Within DFT-r2SCAN, a periodically ordered alloy containing 1 Zn_Ga per 8 Ga lattice sites in GaAs (space group F-43m) (charge-neutral Ga7ZnAs8 cell with F-43m symmetry, sheared on the (111) plane in the [11-2] direction, remaining stresses relaxed to zero) (remark: not checked against measurements; earlier instabilities weren't tested) is found to have an ideal shear strength (first peak of the true stress) of 6.13 GPa, an engineering shear strain at the peak stress of 38.5 % and a change in the ideal shear strength from the pure host's of -3.5 %. Within ωB97M(2)//PBE0-D3(BJ), the gas-phase reaction Nb(NMe2)5 → NbH(NMe2)4 + MeN=CH2 (remark: not checked against measurements) is found to have a reaction enthalpy at 298 K of 160.1 kJ/mol. the gas-phase dissociative ionization e⁻ + AsMe3 → AsMe2⁺ + CH3 + 2 e⁻ was studied in ωB97M-V//ωB97X-D3(BJ) (remark: not checked against measurements), where its thermochemical threshold energy at 0 K equals 10.51 eV. a free-standing (-101) slab of monoclinic (P21/c) HfO2 with 8 cation layers (each face with 1 O exchanged for NH per 35 Å²) was studied in r2SCAN on r2SCAN+rVV10 geometries (remark: not checked against measurements), where its surface energy (mean of both faces, relative to the crystal and free NH3 and H2O at 0 K) equals 2.06 J/m², its energy relative to the bulk monoclinic (P21/c) phase and free NH3 and H2O at 0 K equals 558.0 meV per cation and its energy change from the bare film (per O replaced by NH, taking up NH3 and giving off H2O, negative if favorable) equals 0.966 eV. The reaction Sn-O + HF → Sn-F + H-O of one molecule with one Sn-O bond in glassy SnO2 (attack at the Sn of one SnO6 unit, 2.02 Å bond taken as typical, leaving O shared by 3 Sn at 123° and 139° to this bond) was studied in PBE0-D3(BJ) on r2SCAN+rVV10 geometries (remark: a learned potential made the glass; the molecule splits at another bond first; the attacked bond doesn't fully break), where its calculated gap of the cell at Γ (in the product) equals 3.17 eV. Within LAK on r2SCAN geometries, an O atom (bonded to 1 Ga and 3 Zn; 2.96 Å from the defect) at an O vacancy holding one H (charge -1; as H on metal; the missing O was bonded to 2 Ga and 2 Zn; nearest metals Ga at 1.3 Å, Zn at 1.8 Å, Zn at 2.1 Å, Zn at 3.2 Å and Zn at 3.4 Å) in a-GaZnO (Ga:Zn = 1:1) (remark: such values missed their lab check; a learned potential made the glass; metals trap two of the electrons, and in HSE06 such forms are almost never as stable as charge +1) is found to have a quadrupole coupling C_Q of ¹⁷O of 2.64 MHz. Within RPBE-D3//r2SCAN+rVV10, ZrF4 adsorbed on hydroxylated α-cristobalite SiO2(101) with 4.9 single Si–OH groups per nm² (molecular adsorption, coverage 0.61 nm⁻²) (remark: the same calculation in r2SCAN+rVV10 missed its lab check) is found to have an adsorption energy (negative if bound) of -1.00 eV. P_Al substitutional defect at the coincidence-site interface of NiAl(110) and cubic (3C) SiC(111) with Si termination (A = 1.16 nm² per solute, coincidence lattice of 10:14 surface meshes, azimuthal rotation 10.9°, SiC strained by 1.4% and -0.6%) was studied in DFT-r2SCAN (remark: not checked against measurements; an idealized interface, with no sites tried inside the SiC), where its free-surface segregation energy from a substitutional site in bulk NiAl (negative if bound) (solute on the NiAl fracture surface) equals -1.12 eV. Within r2SCAN ΔSCF on HSE06 geometries, an Al atom (bonded to 4 O at 1.78 to 2.12 Å; 1.7 Å from the defect's centre; 2.0 Å into the amorphous Al2O3 from the interface) at an O vacancy (charge 0; 3.3 Å into the amorphous Al2O3 from the interface) in a stack of Al2O3/cation-terminated In0.5Ga0.5As(001) (remark: atoms' shifts narrowly missed their lab check; one small model of the interface; the alloy is an ordered stand-in; the frozen core made Al's shifts 12% off in test molecules) is found to have a core-level Al 2p binding-energy shift (relative to the same atom without the defect) of -0.28 eV. Within DFT-HSE06, H interstitial near the amorphous Al2O3/amorphous SiO2 interface (host a-SiO2, depth from interface 1: 5.1 Å, bonded neighbors: 1 O at q = +1, 1 Si at q = -1) (remark: one site in one model; a metastable level; its depth differs with its charge; this method missed its lab check) is found to have a transition level above valence band of amorphous SiO2 (0/-1) of 2.95 eV and a transition level below conduction band of amorphous SiO2 (0/-1) of 4.53 eV. A tantalum dopant on an aluminum site (TaAl) in w-AlN (q = +2, defect density 1×10²⁰ cm⁻³, without phonon-carrier scattering) was studied in HSE06 (partly with r2SCAN force constants) + T-matrix and Boltzmann transport (remark: the same calculation in r2SCAN missed its lab check on dopants that give free carriers; the defect's scattering is probably a little low), where its lattice thermal conductivity at 300 K (perpendicular to c) equals 101 W/(m K) and its lattice thermal conductivity at 300 K (along c) equals 105 W/(m K). the gas-phase silylation Ir(CH2CHCH2)(CO)3 + SiH4 → Ir(SiH3)(CO)3 + CH3CHCH2 was studied in r2SCAN-D4//ωB97X-D3(BJ) (remark: not checked against measurements; part of the path wasn't followed, so the barrier may be higher; one step's saddle wasn't found in DFT), where its transition-state enthalpy at 298 K (relative to the separated reactants, singlet path, step 2 of 2) equals 55.9 kJ/mol. Within DFT-PBEsol, a 2-atom Cu cluster on bare RuAl(110) (lowest form found, unreacted with the surface) (remark: the same calculation in r2SCAN+rVV10 missed its lab check) is found to have a binding energy per atom against isolated adatoms (positive if bound) of 0.14 eV, an energy to detach one atom as an isolated adatom of 0.28 eV, an energy per atom relative to the bulk metal of 0.43 eV and a binding energy per atom against free atoms (positive if bound) of 3.64 eV. Nb-doped 2H-WSe2 (P63/mmc, 12.5% of W sites substituted, 2.0×10²¹ cm⁻³) (neutral dopants periodically arranged in the layered bulk, cell fixed to the undoped r2SCAN+rVV10 one, spin-orbit interaction omitted) was studied in HSE06 on r2SCAN+rVV10 geometries (remark: not checked against measurements; the sampled k-points may miss some valleys), where its Fermi level below the valence band edge (undoped host with as many holes in jellium) equals 0.478 eV. Within transition-state theory on r2SCAN+rVV10, HfCl4 adsorbed on a full inhibitor layer of butanethiol (bound by BuSH → C4H9S* + ½ H2; 6.1 per nm²), less one molecule per cell, on bare Co(0001) surface (supercell area of 1.47 nm²) (remark: not checked against measurements; with estimated vibrations) is found to have a log10 of the rate constant of molecular desorption in s⁻¹ (150 °C) of 12.5. Within DFT-r2SCAN, a Ga atom (bonded to 5 O; 3.33 Å from the defect) at an O vacancy holding one H (charge -1; as H on metal; the missing O was bonded to 2 In and 2 Ga; nearest metals Ga at 2.1 Å, In at 2.4 Å, Ga at 2.4 Å, In at 2.8 Å and In at 3.2 Å) in a-InGaZnO4 model prepared by cooling at 270 K/ps (remark: such values missed their lab check; a learned potential made the glass; it may ionize in a larger cell; metals trap two of the electrons, and in HSE06 such forms are almost never as stable as charge +1; includes a lasting rearrangement of the glass) is found to have a quadrupole coupling C_Q of ⁷¹Ga of 15.7 MHz and a field-gradient asymmetry η of 0.86. Within HISS, a Si dangling bond (backed by three Si, a centre of the Pb family) near the interface of SiO2 on Si(001) (model 2) (1.1 Å into the Si from interface 1) (remark: one site in one model; the same calculation in HSE06 failed its lab check) is found to have a transition level above valence band of Si (0/-1) of 1.31 eV. A manganese dopant on an aluminum site (MnAl) in ScAl3 (space group Pm-3m) was studied in PBEsol on r2SCAN geometries (remark: not checked against measurements), where its solution energy (against bulk Mn and bulk Al) equals 0.69 eV. Within DFT (LDA), ZrO2:(Ba,Nb) in the polar Pca2₁ phase, on 3.12% and 6.25% of cation sites respectively (stress-free, one Zr29Nb2BaO64 SQS, monodomain, 1 = long axis, 3 = polarization direction with fluorite as the nonpolar reference) (remark: not checked against measurements) is found to have an elastic constant C44 of 82 GPa, an elastic constant C55 of 88 GPa and an elastic constant C66 of 121 GPa. Within PBEsol ΔSCF on r2SCAN+rVV10 geometries, an N atom (bonded to 2 C and W; one of 2 alike) of gaseous bis(tert-butylimido)bis(dimethylamido)tungsten (W(NtBu)2(NMe2)2) (single molecule in vacuum) (remark: its lab check passed, but lacked some of these elements) is found to have a core-level N 1s binding energy (from the vacuum level, calibrated to one measured line) of 403.49 eV and a core-level N 1s binding-energy shift (relative to N bonded to 3 H in gaseous NH3) of -2.03 eV. the gas-phase dissociation tBu-dad⁻ → (CH3)2CNCHCHNC(CH3)3⁻ + CH3 (parent molecule: 1,4-di-tert-butyl-1,4-diazabutadiene) was studied in ωB97M-V//ωB97X-D3(BJ) (remark: not checked against measurements), where its dissociation energy at 0 K equals 1.86 eV. Within ωB97M-V//ωB97X-D3(BJ), the reaction CHFI2(g) + e⁻ → CHI2(g) + F⁻(g) (remark: not checked against measurements) is found to have a thermochemical threshold energy at 0 K of 1.14 eV. Within HSE06 on r2SCAN geometries, an O atom (neighbours Zn at 1.97 Å (which has 4 O), Zn at 2.00 Å (4 O), In at 2.03 Å (5 O); 2.81 Å from the defect) at an O vacancy (charge 0; the missing O was bonded to 1 In, 2 Ga and 1 Zn; nearest metals Ga at 1.6 Å, Ga at 1.7 Å, Zn at 1.8 Å, In at 2.8 Å and Ga at 3.2 Å) in In-Ga-Zn oxide (amorphous, 1:3:6 metal atomic ratio) (remark: such values missed their lab check; a learned potential made the glass) is found to have a quadrupole coupling C_Q of ¹⁷O of 5.54 MHz and a field-gradient asymmetry η of 0.33. Gadolinium at a substitutional site (GdSi) in diamond cubic Si (chemical potentials referenced to the elemental phases) was studied in r2SCAN with HSE06 band edges (remark: not converged with the cell's size; the guest's 4f shell is frozen; not checked against measurements), where its formation energy with Fermi level in mid gap equals 2.44 eV and its most stable charge with Fermi level in mid gap equals 0.00 e. a free-standing (110) slab of monoclinic (P21/c) Hf0.5Zr0.5O2 with 8 cation layers (cations ordered in alternating Hf and Zr planes, 5 H2O per surface, in-plane cell area 38 Å²) was studied in one-shot HSE06 on r2SCAN+rVV10 orbitals and geometries (remark: the same calculation in r2SCAN+rVV10 missed its lab check), where its surface energy (mean of both faces, relative to the crystal and free H2O at 0 K) equals -0.64 J/m² and its energy change from the bare film (per H2O taken up, negative if favorable) equals -0.994 eV. Within rev-vdW-DF2, CH3NC/CoSi(100) with mixed Co/Si termination is found to have a net Bader charge on the adsorbate of -0.07 e, a work function change on adsorption (one adsorbate per 1.17 nm²) of -0.96 eV and a highest harmonic wavenumber of the adsorbate of 3007 cm-1. substitutional Al on an Ga site with added H near the amorphous Al2O3/amorphous InGaZnO4 interface (z = 0.4 Å into amorphous InGaZnO4, with z = 0 at interface 1) was studied in HISS (remark: one site in one model; not checked against measurements), where its passivation reaction energy (negative if exothermic) exchanging atoms with H2 molecules (Fermi level at mid-gap of amorphous InGaZnO4) equals -2.50 eV. In-doped SiGe (F-43m, 2.2×10²⁰ cm⁻³, 0.926% of Si sites substituted) (non-SOC calculation, ordered alloy host at its undoped r2SCAN lattice constants, periodic neutral impurity array) was studied in DFT-r2SCAN (remark: not checked against measurements), where its energy of the conduction valley at L relative to the band edge (undoped host) equals 0.421 eV and its change on doping in the energy of the conduction valley at L relative to the band edge equals 0.003 eV. Within B2GP-PLYP-D3(BJ)//ωB97X-D3(BJ), the gas-phase ion-pair formation e⁻ + Ir(hfac)(C2H4)2 → Ir(C2H4)2⁺ + hfac⁻ + e⁻ (hfac: hexafluoroacetylacetonato) (remark: not checked against measurements; a ground state's spin is unsure) is found to have a thermochemical threshold energy at 0 K of 7.65 eV. gaseous Ir(CO)3(NO) (name: tricarbonyl(nitrosyl)iridium) was studied in ωB97X-D3(BJ), where its zero-point energy equals 0.887 eV. SiCl2 adsorbed on Ir(111) was studied in rev-vdW-DF2, where its zero-point energy change on adsorption equals 0.05 eV, its net Bader charge on the adsorbate equals 0.72 e, its work function change on adsorption (one adsorbate per 1.03 nm²) equals -0.14 eV and its highest harmonic wavenumber of the adsorbate equals 577 cm-1. Within DFT-r2SCAN, a chromium dopant on a scandium site (CrSc) in ordered Sc0.125Al0.875N (space group Cm) (ordered alloy) is found to have a unpaired electrons (charge +3) of 0.0, a unpaired electrons (charge +2) of 1, a unpaired electrons (charge +1) of 2, a unpaired electrons (charge 0) of 3, a unpaired electrons (charge -1) of 4 and a unpaired electrons (charge -2) of 5.